Computed values

O/Cu(100) with 11.8 O atoms nm⁻² adsorbed on the originally clean surface, in-plane supercell area: 1.01 nm2 by r2SCAN+rVV10 (remark: a rebuilt layer, which a real surface needn't reach; from a provisional projection) => ICOHP_avg,before of retained Cu–Cu back bonds for surface Cu that ends up bonded to 2 added O -0.93 eV, mean ICOHP of remaining copper–copper back bonds after the modification at surface Cu attached to 2 added O -0.64 eV